First-principles data

crystal; system; theory; remark; core-level O 1s binding energy (from the vacuum level of the adsorbate-free surface, calibrated to one measured line) [eV]; core-level O 1s binding-energy shift (relative to the substrate's own line) [eV]
CH3-functionalized a-SiO2 with 4.1 Si-CH3 sites per nm²; "O atom (in C5H8O2; bonded to C, and to Si of the surface) of reacted acetylacetone (enol) (turned into C6H11O2 (with CH3 from the slab, on Si)), surface concentration Γ = 0.69 nm⁻²"; PBEsol ΔSCF on r2SCAN+rVV10 geometries; "its lab check passed, but had no case like this; one small patch, and a learned potential made the glass; other products may be lower"; 537.62; 0.32
hydroxyl-terminated α-Al2O3(0001) at a bridging OH coverage of 15.3 nm⁻²; "O atom (in C8H10O2Ru; bonded to C; one of 2 alike) of the adsorbed product of the step Ru(dmbd)(CO)3 → Ru(dmbd)(CO)2* + CO (dmbd = 2,3-dimethylbutadiene), surface concentration Γ = 0.73 nm⁻²"; HSE06 ΔSCF on r2SCAN+rVV10 geometries; "its lab check passed, but had no case like this; the product may have lower forms"; 537.79; 3.63
(-111)-oriented monoclinic HfO2 after surface hydroxylation (2.3 × 10¹⁴ terminal and 2.3 × 10¹⁴ bridging OH groups/cm²); "surface O atom (bonded to O and 3 Hf; 1.4 Å below the adsorbate-free surface's top heavy atom) beside reacted F2 (split into 2 × F (on Hf)), surface concentration Γ = 0.76 nm⁻²"; HSE06 ΔSCF on r2SCAN+rVV10 geometries; "its lab check passed, but had no case like this; other products may be lower; less sure, as electrons probably drifted into a level that the hole pulls down"; 538.30; 3.10